Simulation summary

Formula	Symmetry	Theory	Result
PbLaInCl6	No. 163	r²SCAN+rVV10	calculated SOC-corrected minimum direct gap 3.06 eV
Ti8GeSb2	No. 12	DFT (r2SCAN)	average Bader volume of Ti 14.2 Å3; average Bader volume of Ge 22.9 Å3; average Bader volume of Sb 27.7 Å3